Computed values

In3AlP2As2 in Cmm2
functional: GW (G₀W₀@HSE06)
calculated bandgap energy: 1.54 eV

CdZn$_{3}$Se$_{2}$Te$_{2}$ in R3m, no. 160
functional: N12
remark: doubtful: the gap is so narrow that the bands may be crossed or inverted
calculated bandgap energy: 0.10 eV

ZnHfN$_{2}$ in I4$_{1}$/amd, no. 141
functional: DFT-LDA
calculated bandgap energy: 1.01 eV

ZnHfF$_{6}$ in R$\bar{3}$, no. 148, in the unit cell of ZnTiF$_{6}$
functional: PBEsol+U
calculated bandgap energy: 6.98 eV